First-principles data

| Compound | Case | Theory | Remark | ¹⁷O A_iso [MHz] | A_dip(¹⁷O) (A∥ = A_iso + 2A_dip) [MHz] |
|---|---|---|---|---|---|
| rutile germanium(IV) oxide | Ga replacing Ge complexed with an O-site vacancy, charge 0, spin 1/2, about Cs symmetry, nucleus: O with 2 Ge at 1.86 to 1.88 Å and 1 Ga at 1.89 Å, 1.86 Å from the atom with the most spin | r2SCAN on HSE06 geometries | this charge is never the stable one; in a test radical the isotropic part was over 25% off the all-electron value | -127 | -11.5 |